When the aqueous cleavage of the Si-Si bond of SiH2(OH)-SiH2CH3 (a cluster model of carbon-doped silicon) by F⁻ (associative attack at 1 molar etchant, with 3 more water molecules included explicitly) is calculated with DLPNO-CCSD(T)/CBS//B3LYP-D4 plus ωB97M-V/SMD solvation (remark: this method missed its lab check), the Gibbs energy barrier at 25 °C (largest rise from the reactants or any minimum reached first) is 89.7 kJ/mol and the log10 of the Eyring rate per bond in s⁻¹ (25 °C, 1 mol/L of etchant) is -2.9.
When the reaction O-H* + VO(OiPr)3 → O-VO(OiPr)2* + iPrOH (first ligand exchange) on low-cristobalite SiO2(101) with 4.9 single silanol groups per square nanometre (1.63 nm² supercell) is calculated with r²SCAN+rVV10, the length of the new V-O bond in the product is 1.79 Å.
When the reaction CNC(CH3)NC* + O* → CNC(CH2)NC* + OH* on the Co(0001) surface is calculated with RPBE//rev-vdW-DF2, the activation barrier from the separately adsorbed reactants is 1.77 eV.
We ran ωB97M-V/SMD//B3LYP-D4 with no outer waters on the aqueous half-reaction [Fe(OH)(H2O)5]²⁺ + H⁺ + e⁻ ⇌ [Fe(H2O)6]²⁺ (remark: this method missed its lab check; the method's mean absolute error on like measurements is 0.49 V) and found that its standard reduction potential vs SHE is 1.44 V.
We ran harmonic transition-state theory on r²SCAN+rVV10//rev-vdW-DF2 on the reaction RuCl4* + AlH3* → AlH3Cl* + RuCl3* on Al-terminated RuAl(100) (remark: the same calculation in rev-vdW-DF2 missed its lab check on barriers) and found that its log10 of the forward rate constant in s⁻¹ (200 °C, per site at unit coverages) is 5.8, its log10 of the forward rate constant in s⁻¹ (300 °C, per site at unit coverages) is 7.0 and its log10 of the forward rate constant in s⁻¹ (400 °C, per site at unit coverages) is 7.9.
When a Zr atom (bonded to 7 O at 2.03 to 2.42 Å; 5.1 Å into the amorphous ZrO2 from the SiO2/ZrO2 interface nearest the channel's lower face) in a stack of ZrO2/SiO2/Si(001) is calculated with HSE06 ΔSCF (remark: atoms' shifts narrowly missed their lab check; one small model of the interface; a final state kept from drawing electrons into an empty level), the core-level Zr 3d binding-energy shift (relative to the mean line inside the amorphous ZrO2) is 0.00 eV.
When perovskite-type SrTiO3 in which zirconium replaces 1 of the titanium atoms in 4 formula units ((001)-oriented film under -1% biaxial strain, space group P1) is calculated with PBEsol (remark: not checked against measurements; for one orientation of the dopants; its symmetry isn't settled), the lowest zone-center optical phonon (20-atom cell, no LO-TO splitting) is 28 cm-1 and the highest zone-center optical phonon (20-atom cell, no LO-TO splitting) is 819 cm-1.
We ran PBEsol on anatase-phase TiO2 in which 1 La and 1 Ta replace Ti atoms in a cell of 8 formula units (relaxed to zero stress, lowest-energy configuration sampled, SG P1) (remark: not checked against measurements) and found that its calculated band gap is 2.14 eV.
We ran ωB97M-V//r²SCAN+rVV10 on the reaction HfI3* + F* → Hf vacancy + HfFI3(g) at a top Hf atom (originally bonded to 5 F and 1 O) on amorphous HfO2 (6.7 F nm⁻²) (1.19 nm² supercell) (remark: not checked against measurements; a state may be metastable; one patch of a glass that a learned potential made; the surface is metastable, as it has a lower form) and found that its desorption energy of the etch product is 4.38 eV.
When an H atom (neighbours Ga at 1.57 Å (which has 3 O); nearest O at 2.66 and 2.68 Å) at an O vacancy holding one H (charge -1; as H on metal; the missing O was bonded to 2 In, 1 Ga and 1 Zn; nearest metals In at 1.9 Å, Ga at 1.9 Å, Zn at 2.0 Å, In at 2.7 Å and Ga at 3.6 Å) in a-InGaZnO4 obtained at a quenching rate of 270 K ps⁻¹ is calculated with HSE06 on r²SCAN geometries (remark: such values missed their lab check, which had only other elements; a learned potential made the glass; it may ionize in a larger cell; metals trap two of the electrons, and in HSE06 such forms are almost never as stable as charge +1), the quadrupole coupling C_Q of ²H is 0.072 MHz and the field-gradient asymmetry η is 0.06.
When Mo(CO)6 adsorbed on a full inhibitor layer of butanethiol (bound by BuSH → C4H9S* + ½ H2; 5.9 per nm²) on clean Mo(110) surface (surface cell area 1.54 nm²) is calculated with transition-state theory on optB88-vdW//r²SCAN+rVV10 (remark: not checked against measurements; with estimated vibrations), the log10 of the rate constant of molecular desorption in s⁻¹ (150 °C) is 11.9 and the log10 of the rate constant of molecular desorption in s⁻¹ (250 °C) is 12.8.
We ran r²SCAN-D4/SMD//B3LYP-D4 on the aqueous reaction H3PO4 + Zn(OH)(OSn(OH)3)(H2O)2 → Sn(OH)3(OP(O)(OH)2) + Zn(OH)2(H2O)2 (un-ionized molecules at 1 M in pure water, without explicit solvation) (remark: checked against only a few measurements) and found that its Gibbs energy of reaction at 25 °C is 0.1 kJ/mol.
When the gas-phase reaction BiMe2(OSiMe3) → BiMe2 + OSiMe3 is calculated with a collision-limit estimate on CCSD(T)//PBE0-D3(BJ) (remark: not checked against measurements), the log10 of an upper bound on the high-pressure rate constant in s⁻¹ (200 °C) is -17.4, the log10 of an upper bound on the high-pressure rate constant in s⁻¹ (300 °C) is -11.0 and the log10 of an upper bound on the high-pressure rate constant in s⁻¹ (400 °C) is -6.6.
When Gd-doped m-ZrO2 (P21/c), 6.25 cat% Gd, with 1.56% compensating O vacancies (epitaxially strained to the (001) plane of the polar phase at +3% biaxial strain, in its own lowest-energy orientation, single Zr30Gd2O63 SQS) is calculated with r²SCAN+rVV10 (remark: not checked against measurements), the shortest edge of the pseudocubic cell is 5.145 Å, the middle edge of the pseudocubic cell is 5.240 Å and the longest edge of the pseudocubic cell is 5.435 Å.
We ran optB88-vdW//rev-vdW-DF2 on the breakup of surface-bound SiI2 into surface-bound SiI and I fragments on (021)-oriented, Si-terminated C49 TiSi2 (crystal axes chosen so that a < c < b) (remark: not checked against measurements; an adsorbate has partly split) and found that its reaction energy (each species adsorbed separately) is -0.79 eV.
When bis(cyclopentadienyl)ruthenium adsorbed on a full inhibitor layer of acetic acid (bound by AcOH → C2H3O2* + ½ H2; 5.6 per nm²) on clean TiN(100) (surface cell area 1.78 nm²) is calculated with transition-state theory on r²SCAN+rVV10 (remark: not checked against measurements; with estimated vibrations), the Arrhenius activation energy of molecular desorption (250 °C) is 0.43 eV, the log10 of the prefactor of molecular desorption in s⁻¹ (250 °C) is 16.3, the log10 of the rate constant of molecular desorption in s⁻¹ (150 °C) is 11.1, the log10 of the rate constant of molecular desorption in s⁻¹ (250 °C) is 12.1 and the log10 of the rate constant of molecular desorption in s⁻¹ (350 °C) is 12.8.
When the reaction Si-H* + MgCp2 → Si-Mg(C5H5)* + CpH (ligand exchange on a hydrogen-ended surface) on H-saturated Si(100)-(2×1) dimer surface, one H per dimer atom (1.18 nm² supercell) is calculated with transition-state theory on ωB97M-V//r²SCAN+rVV10 (remark: not checked against measurements), the log10 of the rate constant of crossing the barrier in s⁻¹ (from the adsorbed state, 100 °C) is -8.9, the log10 of the rate constant of crossing the barrier in s⁻¹ (from the adsorbed state, 200 °C) is -4.3, the log10 of the rate constant of crossing the barrier in s⁻¹ (from the adsorbed state, 300 °C) is -1.3 and the log10 of the rate constant of crossing the barrier in s⁻¹ (from the adsorbed state, 400 °C) is 0.8.
When the gas-phase EI fragmentation pathway SiOBr2 + e⁻ → SiBr2 + O⁺ + 2e⁻ is calculated with B2GP-PLYP-D3(BJ)//ωB97X-D3(BJ) (remark: not checked against measurements), the thermochemical threshold energy at 0 K is 19.11 eV.
When substitutional Sc on the Nb site in B-niobium pentoxide [C2/c] (optimal growth conditions for doping, Sc at -8.41 eV and Nb at -7.36 eV on a chemical-potential scale where the pure elements are 0) is calculated with r²SCAN with HSE06 band edges (remark: not checked against measurements), the formation energy with Fermi level at valence band top (charge 0) is 3.83 eV, the formation energy with Fermi level at valence band top (charge -2) is 6.04 eV and the formation energy with Fermi level in mid gap is 1.98 eV.
When Sr3Zr2O7 [Cmc2_1] is calculated with DD-PBE0 on r²SCAN+rVV10 geometries, the calculated band gap is 5.96 eV.
When a surface Si atom (bonded to 3 Co and 2 Si, and to C of the adsorbate; level with the adsorbate-free surface's top heavy atom; one of 2 alike) beside intact adsorbed thiophene on adsorbate-free CoSi2(111) cut to expose an intact Si-Co-Si sandwich layer (θ = 0.91 nm⁻²) is calculated with RPBE ΔSCF on r²SCAN+rVV10 geometries (remark: its lab check passed, but had no case like this), the core-level Si 2p3/2 binding energy (from the Fermi level, calibrated to one measured line) is 99.33 eV and the core-level Si 2p3/2 binding-energy shift (relative to the substrate's own line) is -0.17 eV.
When Pca2₁ Hf0.5Zr0.5O2:N (3.12% anion-site substitution, 1.56% of O sites vacant for charge compensation) (zero external stress, one special quasi-random Hf16Zr16O61N2 cell, domain-wall-free switching with interchange of the spacer and polar layers) is calculated with HSE06 on r²SCAN+rVV10 geometries, the calculated band gap (at the transition state) is 4.45 eV.
We ran RPBE//rev-vdW-DF2 on CH3C(CH2)CH3 adsorbed on Cu(111) (remark: the same calculation in rev-vdW-DF2 missed its lab check) and found that its adsorption energy (negative if bound) is 0.34 eV and its formation energy (against CH4(g) and H2(g)) is 4.02 eV.
We ran r²SCAN on the Holt-type inversion domain boundary on (10-10) in aluminum nitride [P6_3mc] (translation state displaced in-plane from the ideal structure, recurring with a period of 30 Å) (remark: not checked against measurements) and found that its calculated band gap narrowing is 3.484 eV, its valence band edge relative to the perfect crystal's is 2.679 eV and its conduction band edge relative to the perfect crystal's is -0.805 eV.